DFT results

| Crystal | System | Theory | Remark | Result |
|---|---|---|---|---|
| HCOO adsorbed on Ru(0001) precovered with 0.6 cymene per nm² | 1.59 nm² cell, cymene: p-cymene | r2SCAN+rVV10//rev-vdW-DF2 | the same calculation in rev-vdW-DF2 missed its lab check on clean surfaces | formation energy w.r.t. H2O(g) + CH4(g) + H2(g) 0.71 eV |
| MoCpN adsorbed on Mo(111) | - | r2SCAN+rVV10//rev-vdW-DF2 | the same calculation in rev-vdW-DF2 missed its lab check | formation energy referenced to solid Mo and gas-phase CH4, NH3 and H2 3.53 eV |
| CH2CHCH2-precovered Rh(111) (3.0 CH2CHCH2 per nm²) with adsorbed COOH | 1.01 nm² surface supercell | r2SCAN+rVV10//rev-vdW-DF2 | the same calculation in rev-vdW-DF2 missed its lab check on clean surfaces; the slab's lower magnetic state isn't used | formation energy w.r.t. H2O(g) + CH4(g) + H2(g) 1.17 eV; E_ads − E_ads(clean surface), positive if weaker -0.04 eV |